Simulation summary

| formula | symmetry | system | theory | result |
|---|---|---|---|---|
| AuCu2 | Immm | at the lattice parameters of Pd2Au | rMS-RPBEl | density of states within about 0.2 eV of the Fermi energy 0.314 states/eV per atom; mean Fermi speed 9.390 10⁵ m/s |
| ZnCuNiSr | R3m | - | PBEsol | basal-plane ρλ 9.941 10⁻¹⁶ Ω m²; Poisson's ratio (Hill) 0.304; longitudinal sound velocity vl (polycrystalline) 4.129 km s⁻¹; speed of sound (shear waves, polycrystal) 2.192 km s⁻¹; θD^el 271.5 K |
| SrBa2NP | P4/mmm | - | PET-MAD-S 1.6+D3(BJ) (machine-learned potential) | elastic constant C44 28.57 GPa; Poisson's ratio (Hill) 0.244; longitudinal sound velocity vl (polycrystalline) 4.385 km s⁻¹; speed of sound (shear waves, polycrystal) 2.552 km s⁻¹; θD^el 276.3 K |
| BeZnTe2 | Pmn21 | +2.4% uniaxial strain along [001], other dimensions held | r2SCAN+D3(BJ)-ATM | relative permittivity εr (electronic contribution, averaged over directions) 7.359; long-wavelength refractive index n∞ averaged over polarisation directions 2.713 |
| HfZrMoN2 | R3m | - | r2SCAN | ρph(300 K) in the ab plane 66.48 μΩ-cm; phonon contribution to the c-axis resistivity at 300 K 45.93 μΩ-cm; λe-ph 1.065; conduction-electron mean free path at 300 K 2.319 nm |
| Al3InN2P2 | P3m1 | - | HISS | calculated electronic band gap 0.9 eV |
| V3GeS8 | Immm | - | PBEsol | ΔEf -0.6 eV per atom |
| MgCsRbBrCl3 | I4mm | ε_biax = +3% in the (001) plane, all other strains zero | PBEsol+D3(BJ)+SOC | min. optical phonon freq. at Γ (imag. as negative) 45.97 1/cm |